DFT results

formula; system; method; remark; result
bare W(110); "reaction MoCl5 → MoCl4* + Cl* at a full inhibitor layer of 1,3-diisopropylimidazol-2-ylidene (bound by IiPr → C9H15N2* + ½ H2; 1.3 per nm²), 1.48 nm² cell, gas at 10 Pa"; transition-state theory on optB88-vdW//r2SCAN+rVV10; "not checked against measurements; an unconfirmed saddle; other bonds change too; the inhibitors move aside, over an unknown barrier; with estimated vibrations"; log10 of the back-reaction rate constant in s⁻¹ at 400 °C 8.9
clean Ru(0001); "reaction Ru(dmpd)2 → C14H21Ru* + H* (by C-H scission; Ru(dmpd)2 = bis(2,4-dimethylpentadienyl)ruthenium), 1.01 nm² cell, gas at 10 Pa"; transition-state theory on rev-vdW-DF2//r2SCAN+rVV10; "this method missed its lab check on sticking probabilities; crowded by its periodic images"; "log10 of the back-reaction rate constant in s⁻¹ at 250 °C 5.7; log10 of the reaction probability at 250 °C 0.0"
clean Mo(110); "reaction Mo(PhEt)2 → C16H19Mo* + H* (by C-H scission; Mo(PhEt)2 = bis(ethylbenzene)molybdenum), 1.12 nm² cell, gas at 10 Pa"; transition-state theory on rev-vdW-DF2//r2SCAN+rVV10; "this method missed its lab check on sticking probabilities; a lower path may exist; crowded by its periodic images"; log10 of the back-reaction rate constant in s⁻¹ at 250 °C 0.3